Computed values

- beta-gallium(III) oxide (C2/m, monoclinic), vacancy on the O sublattice, O_3c site (two Ga_tet neighbors), charge 0, directional avg.: PBEsol (partly with r2SCAN force constants) + T-matrix and Boltzmann transport (remark: the same calculation in r2SCAN missed its lab check; a lower structure may have been missed; this charge state may not be the stable one) threshold defect concentration (lowering the lattice thermal conductivity at 300 K by 10%) 9.1e+19 cm⁻³
- cubic diamond (carbon), substitutional Be (BeC), charge state -2, free-carrier scattering neglected: HSE06 (partly with r2SCAN force constants) + T-matrix and Boltzmann transport (remark: the same calculation in r2SCAN missed its lab check on dopants that give free carriers; from a small supercell, whose images affect the defect strongly) threshold defect concentration (lowering the lattice thermal conductivity at 300 K by 10%) 8.9e+18 cm⁻³, threshold defect concentration (lowering the lattice thermal conductivity at 300 K by 50%) 1.6e+20 cm⁻³
- α-aluminum oxide, Y at the Al position (YAl), neutral defect, directionally averaged: HSE06 (partly with r2SCAN force constants) + T-matrix and Boltzmann transport (remark: the same calculation in r2SCAN missed its lab check) threshold defect concentration (lowering the lattice thermal conductivity at 300 K by 10%) 2e+19 cm⁻³, threshold defect concentration (lowering the lattice thermal conductivity at 300 K by 50%) 3.9e+20 cm⁻³
- zinc-blende GeSi (F-43m, cubic), Ga at the Si position (GaSi), ordered model, q = -1, without phonon-carrier scattering: r2SCAN + T-matrix and Boltzmann transport (remark: this method missed its lab check on dopants that give free carriers; the real, disordered material conducts heat much less well) threshold defect concentration (lowering the lattice thermal conductivity at 300 K by 10%) 8.8e+18 cm⁻³, threshold defect concentration (lowering the lattice thermal conductivity at 300 K by 50%) 1.5e+20 cm⁻³